DFT results

At the HSE level, Ta_Se defect in a free-standing 2H-WSe$_2$ monolayer (remark: a lower bound, as the guest's own compounds aren't counted; not checked against measurements) shows a formation energy when neutral (W-rich, with Ta from bcc Ta) of 4.05 eV and a formation energy when neutral (Se-rich, with Ta from bcc Ta) of 5.02 eV. At the HSE level, B-site Mn substitutional in a freestanding hexagonal BN sheet (remark: depends on the cell's size; a hybrid suits the metal reservoir poorly; a lower bound, as the guest's own compounds aren't counted; not checked against measurements) shows a formation energy when neutral (B-rich, with Mn from α-Mn) of 5.32 eV and a formation energy when neutral (N-rich, with Mn from α-Mn) of 2.65 eV.